{"compound": "tetragonal ScSnSe2I", "space_group": "I-4m2, no. 119", "method": "PET-OMAD-S (machine-learned potential)", "G_VRH [GPa]": 9.58, "VRH Young's modulus [GPa]": 26.62, "elastic modulus C11 [GPa]": 45.45, "elastic modulus C12 [GPa]": 40.78, "elastic modulus C13 [GPa]": 28.85, "elastic modulus C33 [GPa]": 76.64}